DFT results

With r2SCAN+rVV10, we obtain for a (100)-oriented tetragonal ZnHf<sub>2</sub> surface (I4/mmm) a WF of 3.8 eV. With PBEsol, we obtain for tetragonal MoSc<sub>2</sub> (I4/mmm) a shear modulus of elasticity of 21 GPa and an E-modulus of 58 GPa. With r2SCAN, we obtain for monoclinic FeSb<sub>4</sub> (C2/m) a heat of formation of 0.1 eV atom⁻¹. With Boltzmann equation in r2SCAN, we obtain for rhombohedral MoLa<sub>6</sub>O<sub>12</sub> (R-3) a proportion of κ<sub>L</sub> due to wave-like phonon tunnelling at 300 K (Boltzmann equation, r2SCAN) of 14.00 %, a ratio of maximum to minimum directional lattice thermal conductivity at 300 K from the Boltzmann transport equation with the r2SCAN functional of 1.32, a lattice thermal conductivity along the least conductive direction at 300 K (BTE, r2SCAN) of 2.81 W m-1 K-1, a mean relative phonon linewidth at 300 K (BTE, r2SCAN) of 3.30 % and a r²SCAN-calculated mean κ<sub>ph</sub> at 300 K of 3.1 W m-1 K-1. Calculations on orthorhombic Y<sub>4</sub>SiTe<sub>3</sub> (Cmmm) with r2SCAN yield a magnetic moment of 0.0 μ_B/atom. With r2SCAN, we obtain for hexagonal Zr<sub>7</sub>Hf (P-6m2) a heat of formation of 0.0 eV atom⁻¹. With HSE06, on the structure from r2SCANh, we obtain for beta-HfMo2O8 (C2/c) an electronic contribution to the relative permittivity at the HSE06 level of 4.16. With r2SCAN, we obtain for zircon-type LuVO4 (I41/amd) an electronic dielectric permittivity ε<sub>el</sub> (r2SCAN meta-GGA) of 4.15.